amorphous InGaZnO4 of low density (5.24 g/cm³), O atom (bonded to 2 In and 2 Zn at 1.92 to 2.23 Å), defect-free, quenched sample 5 | LAK on r2SCAN geometries (remark: such values missed their lab check; a learned potential made the glass) | quadrupole coupling C_Q of ¹⁷O: 1.59 MHz
amorphous InGaZnO_x (In/Ga/Zn molar ratio 3/2/1), O atom (bonded to 2 In, 1 Ga and 1 Zn at 1.88 to 2.58 Å), defect-free, quenched sample 1 | r2SCAN with semicore states (remark: such values missed their lab check; a learned potential made the glass; the sign means little, as η is near 1) | quadrupole coupling C_Q of ¹⁷O: 2.57 MHz
amorphous InGaO_x (In/Ga = 3/1), O atom (bonded to 3 In and 1 Ga; 2.81 Å from the defect) at an O vacancy holding one H (charge -1; as H on metal; the missing O was bonded to 3 In and 1 Ga; nearest metals In at 2.0 Å, Ga at 2.1 Å, In at 2.5 Å, In at 3.3 Å and In at 3.6 Å) | DFT (r2SCAN) (remark: such values missed their lab check; a learned potential made the glass; it may ionize in a larger cell; metals trap two of the electrons, and in HSE06 such forms are almost never as stable as charge +1; includes a lasting rearrangement of the glass) | quadrupole coupling C_Q of ¹⁷O: 2.64 MHz | field-gradient asymmetry η: 0.37
amorphous InZnO_x (In/Zn = 1/3), O atom (bonded to 2 In and 2 Zn; 3.35 Å from the defect) (the lower in coupling of 2 such) at interstitial H (charge -1; as a hydroxyl; nearest metals Zn at 2.3 Å, Zn at 2.4 Å, In at 2.7 Å, Zn at 2.7 Å and Zn at 2.8 Å) | DFT (r2SCAN) (remark: such values missed their lab check; a learned potential made the glass; it may ionize in a larger cell; metals trap two of the electrons, and in HSE06 such forms are almost never as stable as charge +1; the sign means little, as η is near 1) | quadrupole coupling C_Q of ¹⁷O: -1.76 MHz | field-gradient asymmetry η: 0.91
amorphous InGaO_x (In/Ga = 2/1), O atom (bonded to 3 In and 1 Ga; to 2 In and 1 Ga without the defect; 2.81 Å from the defect) at an O vacancy holding two H (charge +2; as one H on metal and a hydroxyl; the missing O was bonded to 3 In and 1 Ga; nearest metals In at 2.1 Å, Ga at 2.1 Å, In at 2.4 Å, In at 2.6 Å and In at 3.3 Å) | HSE06 on r2SCAN geometries (remark: such values missed their lab check; a learned potential made the glass) | quadrupole coupling C_Q of ¹⁷O: 4.50 MHz
amorphous InGaZnO_x (In/Ga/Zn molar ratio 1/3/6), O atom (bonded to 1 In and 3 Zn at 1.92 to 2.13 Å), defect-free, quenched sample 4 | r2SCAN with semicore states (remark: such values missed their lab check; a learned potential made the glass) | quadrupole coupling C_Q of ¹⁷O: -3.22 MHz
amorphous InGaZnO_x (In/Ga/Zn molar ratio 4/2/3), O atom (bonded to 3 In and 1 Ga at 1.87 to 2.22 Å), defect-free, quenched sample 3 | r2SCAN with semicore states (remark: such values missed their lab check; a learned potential made the glass) | quadrupole coupling C_Q of ¹⁷O: -2.11 MHz
amorphous In-Ga-Zn oxide (In:Ga:Zn = 3:1:2), O atom (bonded to 2 In, 1 Ga and 2 Zn; to 1 In, 1 Ga and 2 Zn without the defect; 3.29 Å from the defect) at interstitial H (charge -1; as H on metal; nearest metals In at 1.7 Å, Ga at 1.9 Å, Zn at 2.9 Å, Ga at 3.0 Å and Ga at 3.2 Å) | HSE06 on r2SCAN geometries (remark: such values missed their lab check; a learned potential made the glass; usually not the lowest form at this charge; the sign means little, as η is near 1) | quadrupole coupling C_Q of ¹⁷O: -1.74 MHz
amorphous InGaZnO_x (In/Ga/Zn molar ratio 5/1/6), O atom (bonded to 1 In and 3 Zn at 1.94 to 2.10 Å), defect-free, quenched sample 1 | r2SCAN with semicore states (remark: such values missed their lab check; a learned potential made the glass) | quadrupole coupling C_Q of ¹⁷O: 1.55 MHz
amorphous GaZnO_x (Ga/Zn = 5/1), O atom (bonded to 2 Ga and 1 Zn; to 3 Ga and 1 Zn without the defect; 4.00 Å from the defect) at interstitial H (charge -1; as a hydroxyl; nearest metals Ga at 2.4 Å, Ga at 2.4 Å, Zn at 2.9 Å, Ga at 2.9 Å and Ga at 3.3 Å) | HSE06 on r2SCAN geometries (remark: such values missed their lab check; a learned potential made the glass; metals trap two of the electrons, and in HSE06 such forms are almost never as stable as charge +1) | quadrupole coupling C_Q of ¹⁷O: 4.33 MHz
amorphous InGaZnO_x (In/Ga/Zn molar ratio 1/1/4), O atom (bonded to 1 In, 1 Ga and 1 Zn; 3.72 Å from the defect) at interstitial H (charge -1; as H on metal; nearest metals Ga at 1.6 Å, In at 2.2 Å, Zn at 2.5 Å, In at 3.4 Å and Ga at 3.5 Å) | LAK on r2SCAN geometries (remark: such values missed their lab check; a learned potential made the glass; usually not the lowest form at this charge; includes a lasting rearrangement of the glass) | quadrupole coupling C_Q of ¹⁷O: 3.75 MHz
amorphous GaZnO_x (Ga/Zn = 1/5), O atom (bonded to 1 Ga and 3 Zn; 3.53 Å from the defect) at interstitial H (charge -1; as a hydroxyl; nearest metals Zn at 2.2 Å, Ga at 2.3 Å, Zn at 2.5 Å, Zn at 2.6 Å and Zn at 2.7 Å) | LAK on r2SCAN geometries (remark: such values missed their lab check; a learned potential made the glass; metals trap two of the electrons, and in HSE06 such forms are almost never as stable as charge +1; includes a lasting rearrangement of the glass) | quadrupole coupling C_Q of ¹⁷O: -2.74 MHz
amorphous InGaZnO_x (In/Ga/Zn molar ratio 5/1/3), O atom (bonded to 1 Ga and 2 Zn at 1.85 to 1.95 Å), defect-free, quenched sample 1 | r2SCAN with semicore states (remark: such values missed their lab check; a learned potential made the glass) | quadrupole coupling C_Q of ¹⁷O: 4.14 MHz
amorphous InZnO_x (In/Zn = 1/1), O atom (bonded to 3 In and 1 Zn at 2.06 to 2.30 Å), defect-free, quenched sample 3 | HSE06 on r2SCAN geometries (remark: such values missed their lab check; a learned potential made the glass) | quadrupole coupling C_Q of ¹⁷O: -3.02 MHz
amorphous InGaZnO_x (In/Ga/Zn molar ratio 1/3/2), O atom (bonded to 2 Ga and 1 Zn; 3.02 Å from the defect) at an O vacancy holding two H (charge +2; as one H on metal and a hydroxyl; the missing O was bonded to 1 Ga and 3 Zn; nearest metals Ga at 1.7 Å, Zn at 2.1 Å, Zn at 2.2 Å, Zn at 2.7 Å and Ga at 3.0 Å) | HSE06 on r2SCAN geometries (remark: such values missed their lab check; a learned potential made the glass; includes a lasting rearrangement of the glass) | quadrupole coupling C_Q of ¹⁷O: 5.84 MHz
amorphous InGaO_x (In/Ga = 1/1), O atom (bonded to 3 In; to 3 In and 1 Ga without the defect; 3.00 Å from the defect) at an O vacancy (charge +2; the missing O was bonded to 2 In and 1 Ga; nearest metals Ga at 2.5 Å, In at 2.5 Å, In at 2.6 Å, Ga at 2.7 Å and In at 3.4 Å) | LAK on r2SCAN geometries (remark: such values missed their lab check; a learned potential made the glass) | quadrupole coupling C_Q of ¹⁷O: -2.73 MHz
amorphous InGaZnO_x (In/Ga/Zn molar ratio 1/1/2), O atom (bonded to 4 Zn at 1.93 to 2.10 Å), defect-free, quenched sample 5 | HSE06 on r2SCAN geometries (remark: such values missed their lab check; a learned potential made the glass) | quadrupole coupling C_Q of ¹⁷O: 2.82 MHz
amorphous InGaZnO_x (In/Ga/Zn molar ratio 2/1/3), O atom (bonded to 2 In and 2 Zn at 1.92 to 2.48 Å), defect-free, quenched sample 2 | LAK on r2SCAN geometries (remark: such values missed their lab check; a learned potential made the glass) | quadrupole coupling C_Q of ¹⁷O: 3.21 MHz
amorphous InGaZnO_x (In/Ga/Zn molar ratio 3/1/1), O atom (bonded to 2 In and 1 Ga; 3.77 Å from the defect) at interstitial H (charge -1; as H on metal; nearest metals In at 1.8 Å, Ga at 1.8 Å, In at 3.1 Å, Ga at 3.1 Å and In at 3.4 Å) | DFT (r2SCAN) (remark: such values missed their lab check; a learned potential made the glass; usually not the lowest form at this charge; the sign means little, as η is near 1) | quadrupole coupling C_Q of ¹⁷O: -4.18 MHz | field-gradient asymmetry η: 0.97
amorphous In-Ga-Zn oxide (In:Ga:Zn = 1:2:1), O atom (bonded to 2 In and 1 Ga at 1.79 to 2.21 Å), defect-free, quenched sample 3 | LAK on r2SCAN geometries (remark: such values missed their lab check; a learned potential made the glass) | quadrupole coupling C_Q of ¹⁷O: 3.67 MHz
amorphous InGaZnO_x (In/Ga/Zn molar ratio 2/1/1), O atom (bonded to 4 In at 2.10 to 2.30 Å), defect-free, quenched sample 7 | DFT (r2SCAN) (remark: such values missed their lab check; a learned potential made the glass) | quadrupole coupling C_Q of ¹⁷O: -2.37 MHz | field-gradient asymmetry η: 0.67
amorphous In2O3, O atom (bonded to 4 In; 3.94 Å from the defect) at interstitial H (charge +1; as a hydroxyl; nearest metals In at 2.6 Å, In at 2.6 Å, In at 2.9 Å, In at 3.0 Å and In at 3.2 Å) | LAK on r2SCAN geometries (remark: such values missed their lab check; a learned potential made the glass) | quadrupole coupling C_Q of ¹⁷O: 1.00 MHz